DFT (PBE) gives Ga2AlP3 in C222 (+1.5% biaxial strain in the (010) plane) a V/N of 21.2 Å^3/atom.
AM05 gives AuCuAl2 in P-3m1, trigonal a V/N of 16.4 Å^3/atom.
DFT (PBE) gives HfZrO4 in P-4m2, tetragonal (-0.5% uniaxial deformation along [001]) (remark: without LO-TO splitting) an ω_max(Γ) of 642 cm-1.
DFT (PBE) gives Mg5Hg3 in P63/mcm, hexagonal (shear strain of +3% between the [1-100] and [11-20] directions) a shear stress τ of 0.754 GPa.